First-principles data

formula	space group	case	functional	result
K19BaO(CN2)8F3	Cm	-	r²SCAN+rVV10	ρ_calc 2.45 g cm⁻³; E_hull (compound itself excluded from the hull) 20 meV per atom; atomisation energy per atom 4.41 eV per atom
LiAgBeSiS4	I-4	-	HSE06	calculated band gap 3.8 eV
chalcopyrite CdSiAs2	-	-	HSE06 with spin-orbit coupling where it matters, averaged at 300 K, over all directions	average effective mass of holes with the HSE06 hybrid functional 0.29 m_e
intermetallic La2NiZn2 (010) surface	Cmcm	no spin	PBEsol	γ_surf 0.6 J m⁻²
Li2HgSn2F12	Cmm2	-	evGW0	calculated band gap 7.5 eV
thallium dysprosium sulfide TlDyS2	R-3m	-	r²SCAN+rVV10	atomic volume 26 Å3/atom
Mg16Hf16PN31 (001) surface	Fmm2	-	r²SCAN	γ_surf 1.1 J m⁻²
lutetium gold tantalum oxide Lu12AuTa3O28	P-1	-	r²SCANh	calculated band gap including spin-orbit coupling 2.43 eV; ρ_calc 9.90 g cm⁻³; E_hull (compound itself excluded from the hull) 32 meV per atom
Ta2FeNiGe2	Pmn21	(112) surface, slab: large	learned potential, on a structure that it relaxed and DFT didn't	ΔE_H* (MLFF energy and relaxation, not DFT-relaxed) -1.06 eV; ΔE_N* (MLFF energy and relaxation, not DFT-relaxed) -2.33 eV; hydrogen adsorption energy minus nitrogen adsorption energy from a machine-learning force field (MLFF), on an MLFF-optimised structure not optimised by DFT 1.27 eV
TlRhO2(OH)2	P21	-	HSE06	calculated direct gap E_g^dir 1.87 eV
NaMgAlH6	P321	-	derived from HSE06, and from the study of self-trapping (r²SCAN, with the carrier's self-interaction removed), with any spin-orbit correction	calculated separation of the self-trapped hole level from the CBM (any SOC correction included in the gap) 1.24 eV
tantalum aluminum carbide Ta4AlC3	P63/mmc	(10-12) slab	r²SCAN	γ_surf 2.4 J m⁻²
Zn9In(CN2)10	P1	-	r²SCAN	E_form -0.1 eV per atom
ordered Hf0.25Ti0.75C	Pm-3m	-	r²SCAN+rVV10	E_form -1.0 eV per atom
magnesium mercury tin selenide Mg3HgSn2Se8	C2/m	-	HSE06	calculated direct gap E_g^dir 0.85 eV
HfSb6SiTe12	P3m1	-	r²SCAN+rVV10	atomic volume 33 Å3/atom